Calculated properties

Compound; Space group; Functional; Unscreened Drude ħω_p [eV]; Lowest bulk plasmon energy [eV]; Width of the transparency window above the plasmon [eV]; −ε′/ε″ (633 nm); Solar absorptance αs (opaque) [%]; Visible light transmittance of a 10 nm film [%]
SrTaO3; Pnma; r2SCAN meta-GGA; 4.93; 2.25; 0.13; 4.4; 35; 90